melt-quenched amorphous InGaZnO4 (quench rate 270 K/ps), Zn atom (bonded to 4 O at 1.92 to 2.09 Å), no defects, quench #1 by HSE06 on r2SCAN geometries (remark: such values missed their lab check; a learned potential made the glass) → ⁶⁷Zn quadrupolar coupling constant C_Q -21.0 MHz